formula & case & method & remark & result \\
\hline
a free-standing (001) film of 6 cation layers cut from non-polar orthorhombic (Pbcn) HfO2 & indexed on a 4.9 × 5.7 × 5.2 Å cell, bare & r²SCAN+rVV10 & not checked against measurements & ⟨q_Bader⟩ of cations in cation layer 1 (surface layer = 1, average of both faces) 2.59 e; ⟨q_Bader⟩ of cations in cation layer 2 (surface layer = 1, average of both faces) 2.66 e; ⟨q_Bader⟩ of cations in cation layer 3 (surface layer = 1, average of both faces) 2.67 e \\
vacuum-separated ZrO2 (111) slab containing 5 cation layers and constructed from the monoclinic structure (space group P21/c) & double-sided NH3 adsorption, 3 per side per 49 Å² cell & r²SCAN+rVV10 & not checked against measurements & ⟨q_Bader⟩ of cations in cation layer 1 (surface layer = 1, average of both faces) 2.64 e; ⟨q_Bader⟩ of cations in cation layer 2 (surface layer = 1, average of both faces) 2.67 e; ⟨q_Bader⟩ of cations in cation layer 3 (surface layer = 1, average of both faces) 2.67 e \\
vacuum-separated Hf0.5Zr0.5O2 (-101) slab containing 8 cation layers and constructed from the monoclinic structure (space group P21/c) & clean slab, biaxial strain ε = -3%, Hf planes alternating with Zr planes & r²SCAN+rVV10 & not checked against measurements & ⟨q_Bader⟩ of cations in cation layer 1 (surface layer = 1, average of both faces) 2.60 e; ⟨q_Bader⟩ of cations in cation layer 2 (surface layer = 1, average of both faces) 2.66 e; ⟨q_Bader⟩ of cations in cation layer 3 (surface layer = 1, average of both faces) 2.65 e; ⟨q_Bader⟩ of cations in cation layer 4 (surface layer = 1, average of both faces) 2.66 e \\
unsupported (01-12) slab of corundum-type α-Ga2O3 (space group R-3c) containing 10 cation layers & indices in the a, b, c = 5.0, 5.0, 13.4 Å setting, adsorbate-free & r²SCAN+rVV10 & not checked against measurements & ⟨q_Bader⟩ of cations in cation layer 1 (surface layer = 1, average of both faces) 1.92 e; ⟨q_Bader⟩ of cations in cation layer 2 (surface layer = 1, average of both faces) 1.96 e; ⟨q_Bader⟩ of cations in cation layer 3 (surface layer = 1, average of both faces) 1.98 e; ⟨q_Bader⟩ of cations in cation layer 4 (surface layer = 1, average of both faces) 1.98 e; ⟨q_Bader⟩ of cations in cation layer 5 (surface layer = 1, average of both faces) 1.98 e \\
unsupported (11-20) nanosheet of 10 cation layers taken from the wurtzite polymorph of AlN (P6_3mc) & double-sided HCl adsorption, 1 per side per 27 Å² cell & r²SCAN+rVV10 & not checked against measurements & ⟨q_Bader⟩ of cations in cation layer 1 (surface layer = 1, average of both faces) 2.38 e; ⟨q_Bader⟩ of cations in cation layer 2 (surface layer = 1, average of both faces) 2.42 e; ⟨q_Bader⟩ of cations in cation layer 3 (surface layer = 1, average of both faces) 2.41 e; ⟨q_Bader⟩ of cations in cation layer 4 (surface layer = 1, average of both faces) 2.42 e; ⟨q_Bader⟩ of cations in cation layer 5 (surface layer = 1, average of both faces) 2.42 e \\